{"formula": "NbTiMoSe6", "sg": "P3m1", "xc": "r2SCAN+rVV10", "magnetization M [μ_B/atom]": 0.10}
{"formula": "USbS", "sg": "P4/nmm", "xc": "MACE-MPA-0 (machine-learned potential)", "elastic stiffness coefficient c44 [GPa]": 45.65, "isotropic Poisson ratio (VRH)": 0.224}